DFT results

w-AlN, nitrogen-on-aluminum antisite defect (N_Al), charge +1, spin 1/2, about Cs symmetry, nucleus: Al with 4 N at 1.86 to 2.09 Å, 3.09 Å from the atom with the most spin, mean of 2 alike | r2SCAN on HSE06 geometries | quadrupole coupling constant CQ(²⁷Al) 10.4 MHz | atomic spin population (Voronoi partitioning) 0.005 electrons
c-Si, aluminum–boron defect pair (Al_Si–B_Si), q = -1, C3v | HSE06 at r2SCAN's lattice | average B–Si bond length (3 bonds of the defect B, 64-site supercell, single k-point) 2.053 Å | Al-B bond distance at the defect in the 64-site cell with one k-point 2.282 Å
Mg-substituted Pbca Hf0.5Zr0.5O2 (antipolar orthorhombic), Mg/(all cations) = 3.12%, compensating O vacancy site fraction = 1.56%, on a (111) polar-phase template at +2% epitaxial strain, in its own energetically favored orientation, one Zr16Hf15MgO63 quasirandom configuration | DFT-LDA (remark: not checked against measurements) | relative energy with respect to the ferroelectric Pca2_1 film -2.1 meV per formula unit
4H-SiC in P63mc, P on C's site next to a vacancy of C, 4H polytype, charge +2, spin 1/2, on the quasi-cubic site of C and the quasi-cubic site of C, about C1 symmetry, nucleus: P with 4 Si at 2.16 to 2.21 Å, part of the defect, 3.56 Å from the atom with the most spin | r2SCAN on HSE06 geometries (remark: the isotropic part lacks core polarization) | isotropic hfcc a(³¹P) -3.31 MHz | axial hyperfine parameter b of phosphorus-31 (with A∥ = a + 2b) 3.90 MHz